DFT results

bare Mo(110) versus amorphous SiO2 with 4.1 OH per nm², initial uptake of tricarbonyl(trimethylenemethane)ruthenium after the inhibitor ethanol (100 Pa; a layer with a one-molecule gap in each cell wherever it stays), precursor at 10 Pa; transition-state theory on rev-vdW-DF2//r2SCAN+rVV10 (no better than guessing on published processes) (remark: this method missed its lab check on sticking probabilities; first steps on ideal surfaces, not a film's selectivity; one patch of a glass that a learned potential made; the limits are for a further step that takes 1 s or no time; the reference surface relaxed to a lower form; the slab has a lower form; this approach missed its lab check on selectivity; uptake on Mo(110) is rough); minimum log10 ratio of the uptake rate on Mo(110) to that on SiO2 at 250 °C -5.1; minimum log10 ratio of the uptake rate on Mo(110) to that on SiO2 at 350 °C -4.3; orders of magnitude by which uptake on Mo(110) is faster than on SiO2 at 250 °C, upper limit -2.7; orders of magnitude by which uptake on Mo(110) is faster than on SiO2 at 350 °C, upper limit -0.2
fcc Cu Σ11 (113)[1-10] symmetric tilt grain boundary containing Cl solute, area per solute atom of 0.85 nm²; DFT-r2SCAN (remark: not checked against measurements); E_seg^FS (substitutional site in bulk Cu → most stable site on either fracture surface, negative = bound) -4.12 eV
gas-phase dissociative electron attachment e⁻ + AlMe(SiMe3) → Al(SiMe3) + CH3⁻; r2SCAN-D4//ωB97X-D3(BJ) (remark: not checked against measurements); thermochemical threshold Eth(0 K) 2.49 eV
a-Si3N4 with an areal density of 4.3 per nm² for NH2 and 4.3 per nm² for NH, reaction N-H* + MoCl5 → N-MoCl4* + HCl at a full inhibitor layer of butylamine (bound by BuNH2 → C4H11N*; 1.7 per nm²), less one molecule per cell,, 1.16 nm² surface unit cell; r2SCAN+rVV10 (remark: not checked against measurements; its edge-sharing tetrahedra may be unusually reactive; one patch of a glass that a learned potential made; the separated products may be too high; the slab has a lower form); ΔEr for non-interacting reactants going to non-interacting products -0.83 eV
gas-phase ion-pair dissociation e⁻ + Te(SiH3)Cl → Te(SiH3)⁺ + Cl⁻ + e⁻; ωB97M-V//ωB97X-D3(BJ) (remark: not checked against measurements); thermochemical threshold Eth(0 K) 7.43 eV
Si-O bond-breaking step in wet etching of Zr silicate by aqueous HF plus H3O⁺ (cluster model Si(OH)3-OZr(OH)3), with 3 extra water molecules treated explicitly, 1 mol L⁻¹ preassembled etchant, via an associative pathway; PBE0-D3(BJ)/SMD//B3LYP-D4 (remark: this method missed its lab check; the metal has fewer neighbors than in many solids, so may react far more easily than its film; the metal may hold too few waters; forms with a further bridge, which can be much lower, were left out); largest free energy barrier at 25 °C measured from the reactants or any preceding minimum 49.4 kJ mol⁻¹; lg(k/s⁻¹) per bond from Eyring theory at 25 °C and c(preassociated etchant) = 1 mol/L 4.1
*Co(CO)2 → *Co(CO) + *CO on the Si-terminated (111) facet of CoSi2; r2SCAN+rVV10//rev-vdW-DF2 (remark: the same calculation in rev-vdW-DF2 missed its lab check); ETS − EIS, with the adsorbed reactant as initial state 0.02 eV
gaseous TaF3(OH), name: trifluoro(hydroxo)tantalum; ωB97M-V//ωB97X-D3(BJ) (remark: not checked against measurements); vertical IP 8.50 eV; first adiabatic ionization energy 7.00 eV; EA_v 0.78 eV; adiabatic EA 1.56 eV; VDE of the anion 2.25 eV